DFT results

[r2SCAN ΔSCF on r2SCAN+rVV10 geometries] α-cristobalite SiO2 (101) with silanol number α_OH = 4.9 nm⁻² (single silanols), C atom (in C4H8O; bonded to H, O and C, and to O of the surface) of reacted butanal (turned into C4H9O2 (with OH from the slab, on Si)), coverage 0.61 per nm² (remark: its lab check passed, but had no case like this; other products may be lower): carbon 1s ionisation energy referred to the adsorbate-free surface's vacuum level after calibration against a single measured line = 293.62 eV